CuAuZn2Ge2 (R3m), -2% uniaxial strain along [0001] | PBEsol | mean strain normal to the load axis: 0.770 %
rhombohedral silver bismuth selenide (R-3m), +3% [0001] uniaxial strain | PBE | mean strain normal to the load axis: -0.945 %
Ru2SrBaO6 (P4/mmm), -1% [110] uniaxial strain | PBE | mean strain normal to the load axis: 0.285 %
Ti2CN (R-3m), +1.5% [1-100] uniaxial strain | PBE | mean strain normal to the load axis: -0.309 %
MoRu3 (P3m1), +2% uniaxial strain along [0001] | r2SCAN | mean strain normal to the load axis: -0.436 %
Pt2MoTaSe8 (P-6m2), -1.6% [1-100] uniaxial strain | r2SCAN+rVV10 | mean strain normal to the load axis: 0.381 %
Sn3ZrS8 (R-3m), +1.6% [0001] uniaxial strain | PBE | mean strain normal to the load axis: -0.279 %
Na2PO8Cl (P3), -3% uniaxial strain along [0001] | PBEsol | mean strain normal to the load axis: 2.067 %